First-principles data

According to HISS, interstitial H next to interstitial O in monoclinic HfO2 in P21/c (net spin 1 μB at charge 0 and 0 μB at charge -1) (remark: one charge is never the lowest (negative U); such values missed their lab check) has a vertical emission energy if radiative (electron capture at charge 0) of 2.62 eV and a vertical photoionization energy (electron release from charge -1) of 6.10 eV.

At the DD-r2SCAN level, gallium-site calcium in beta-Ga₂O₃ (6-fold O-coordinated Ga site, mean distance 2.00 Å, total magnetic moment 2 μB for q = +1 and 1 μB for q = 0, metastable configuration for q = 0) (remark: such values missed their lab check) shows a vertical emission energy if radiative (electron capture at charge +1) of 2.88 eV and a vertical photoionization energy (electron release from charge 0) of 5.51 eV.

According to DFT (r2SCAN), a complex of bismuth on a lattice site and interstitial silicon in Si-I (net spin moment: 1 μB for charge +2, 0 μB for charge +1, metastable defect configuration for charge +1) (remark: one charge is never the lowest (negative U); it has rearranged away from the named sites; the pair isn't bound at some charges; such energies were too low in their lab check) has a vertical emission energy if radiative (electron capture at charge +2) of 0.42 eV and a vertical photoionization energy (hole release from charge +2) of 0.36 eV.